Simulation summary

At the r2SCAN+rVV10 level, the reaction HF(g) → F(surface) + 1/2 H2(g) on initially clean GaAs(110) after adsorption of 11.8 F atoms per nm² (cell area 1.35 nm²) (remark: this method missed its lab check on metals; a rebuilt layer, which a real surface needn't reach) shows an avg. reaction energy, zero to current coverage of -0.72 eV.

At the PBEsol on r2SCAN+rVV10 geometries level, a perovskite cell of 8 SrTiO3 units with co-substitution of 6 Sr by Ca and 6 Ti by Hf (one SQS supercell relaxed to zero stress, P1 symmetry, pseudocubic a ≤ b ≤ c) (remark: not checked against measurements) shows a ⟨Z*aa⟩ of Hf of 5.81 e, a mean Hf BEC along b of 5.87 e, an average Born effective charge of Hf along the c axis of 5.64 e, a ⟨Z*aa⟩ of Ti of 5.86 e, a mean Ti BEC along b of 5.85 e and an average Born effective charge of Ti along the c axis of 5.59 e.

According to ωB97X-D3(BJ), the transition state of the gas-phase protolysis InCp + PH3 → In(PH2) + CpH (singlet path) has a length of the developing hydrogen–carbon bond of 1.42 Å and a Mayer bond order of the developing hydrogen–carbon bond of 0.42.

At the r2SCAN meta-GGA level, diffusion of the pair of substitutional Nb and a vacancy on Al sites along the Σ3 (112)[1-10] symmetric tilt grain boundary in CsCl-type IrAl (remark: not checked against measurements) shows a [11-1] migration barrier of 3.99 eV.

At the ωB97M(2) with measured sublimation enthalpies and rev-vdW-DF2's formation energy of the solid level, the reaction 13/2 [AlH(CH3)2]2(g) + [NiCl2]2(g) → Ni2Al3(s) + 6 Al(CH3)3(g) + 4 Al(CH3)2Cl(g) + 13/2 H2(g) (remark: the same calculation in ωB97M-V missed its lab check) shows a reaction enthalpy at 298 K of -4.55 eV.

According to RPBE on r2SCAN geometries, Rh migration by the vacancy mechanism in IrSi (Pnma) (starting from Rh on Si's site and a vacancy of Si, whose lowest pair has Rh moved to Ir's site, axes b < a < c) (remark: not checked against measurements; the host rearranges differently round the pair and the lone vacancy) has a binding energy of the solute–vacancy pair (positive values mean binding) of 0.55 eV.

According to RPBE//r2SCAN+rVV10, the etch step (*O)2SiF2 + HF(g) + H2O(g) → (*O)SiF3 + *OH + H2O(g) (HF breaking the Si-O back bond, with H2O as the proton's relay; once the site has reacted with 1 HF) on low quartz SiO2(10-10) with 7.6 vicinal silanols per square nanometre (in-plane cell area of 1.31 nm²) (remark: r2SCAN+rVV10 missed its lab check on barriers; a lower path may exist) has a ΔE‡ relative to the adsorbed reactants of 1.84 eV, a TS energy relative to isolated reactants of 1.03 eV and a reverse barrier from the adsorbed products of 0.64 eV.

At the PBE0-D4//rev-vdW-DF2 level, the sublimation Ga2(C4H11OSi)2(CH2SiMe3)4(s) → Ga2(C4H11OSi)2(CH2SiMe3)4(g) (C4H11OSi has SMILES C[Si](C)(C)C[O-], CH2SiMe3 has SMILES C[Si](C)(C)[CH2-]) (P-1 molecular crystal with 2 formula units in the primitive unit cell) (remark: the same calculation in rev-vdW-DF2 missed its lab check on differences between like compounds) shows an electronic energy change on sublimation (no vibrational terms) of 148.9 kJ/mol, an enthalpy change on sublimation at 298 K of 145.4 kJ/mol and a D4 term of the sublimation energy excluding zero-point and thermal effects of 176.9 kJ/mol.

At the r2SCAN+rVV10 level, Hf0.5Zr0.5O2:Tm (Pca2₁, 12.5% cation-site substitution, 3.12% of O sites vacant for charge balance) (stress-free, single Hf14Zr14Tm4O62 special quasirandom structure, lowest-barrier path found without constraints for polarization reversal in 32 formula units) (remark: not checked against measurements) shows a barrier height for polarization switching of 38.5 meV per formula unit.

According to LDA on r2SCAN+rVV10 geometries, the 180° polarization domain wall on the (010) plane of orthorhombic ZrO2 (space group No. 29, Pca2_1) (with the tetragonal pattern kept and the polar layers in register, under +2% biaxial strain normal to the polar axis) (remark: not checked against measurements; may be far too low, as this method favours a form midway through the step) has an areal energy barrier for the whole domain wall to move by one step, oxygen not leaving its cation tetrahedron of 19.8 mJ/m².

According to PBE0-D3(BJ)/SMD//B3LYP-D4, F⁻-induced Ge-Ge bond breaking in GeH2(GeH3)-GeH3 (a germanium cluster model) in water (without additional explicit water molecules, etchant 1 mol L⁻¹, direct path (no adduct)) (remark: this method missed its lab check; no saddle was found, so a constrained structure stands in for it; with so few waters the separated reactants lie too high, so the etchant seems too reactive) has a Gibbs energy of the transition state relative to the separated reactants (Ge-F forms and Ge-Ge breaks, 25 °C) of 68.4 kJ/mol.

According to harmonic transition-state theory on RPBE//rev-vdW-DF2, NH3(ads) → NH2(ads) + H(ads) on Mo(321) at a N(CH3)2 precoverage of 3.6 nm⁻² (A = 1.11 nm²) has a log10 of the forward rate coefficient in s⁻¹ at 200 °C of 6.6, a log10 of the forward rate coefficient in s⁻¹ at 300 °C of 7.6, a log10 of the forward rate coefficient in s⁻¹ at 400 °C of 8.3 and a log₁₀(k_−1/s⁻¹), reverse step, per site with θ = 1 for each reacting adsorbate, T = 300 °C of -2.8.

At the rev-vdW-DF2 level, the reaction Ta(CH3)3Cl2* → Ta(CH3)2Cl2* + CH3* on Al-terminated Al3Ta(110) precovered with 3.6 CH3CH(CH2)CH3 per nm² (A = 1.4 nm²) (remark: DFT didn't follow the whole path) shows a Ta–C distance in the transition state, breaking bond of 2.87 Å, an absolute value of the transition-state imaginary frequency, frozen slab of 53 1/cm, a net charge on the adsorbate at the saddle point (Bader partitioning) of -0.35 e and a ZPVE correction to the forward barrier height of -0.02 eV.

According to HSE06-D3(BJ) on r2SCAN+rVV10 geometries, one He atom on free-standing graphene with a four-atom hole (one C and its three neighbours) (in its physisorption well) has a total magnetization of 1 Bohr magnetons.

At the rev-vdW-DF2 level, solid Fe(C6H6O)(CO)3 (C6H6O has SMILES C=c1ccoc1=C) (P2/c molecular crystal with 4 formula units in the primitive unit cell) shows a d_avg(Fe–C) of 1.963 Å, a shortest O···H contact between neighbouring molecules of 2.30 Å, an intermolecular d_min(C···C) of 3.35 Å, a shortest C···H contact between neighbouring molecules of 2.85 Å and a shortest Fe···O contact between neighbouring molecules of 3.98 Å.

According to r2SCAN meta-GGA, Ge solute atom at the [001] symmetric tilt Σ5 (210) grain boundary in face-centred cubic Ir (segregation site: most compressed Ir, boundary area per solute atom = 0.83 nm²) (remark: this method missed its lab check) has an energy of the segregated solute minus that of the solute on a substitutional site in bulk Ir of -0.09 eV.